Computed values

SCAN+rVV10 run on ScI3 [No. 63] (remark: doubtful: it includes the strain energy of another functional's geometry) finished: relative energy E_rel (reference: P63/m structure) = -16.09 meV per atom